| formula | symmetry | case | method | remark | formation energy [eV] |
|---|---|---|---|---|---|
| Al3InP2As2 | P3m1, trigonal | neutral As monovacancy (next to 3 Al and 1 In), 72-atom supercell, elemental reference states | MACE-MPA-0 (machine-learned potential) | - | 3.0 |
| Hf3S2Se3Te | Cm, monoclinic | neutral Te-on-Se antisite (site 1 of 3), 27-atom supercell, elemental reference states | HSE06+D3(BJ) | doubtful: it includes the strain energy of another functional's geometry | 0.8 |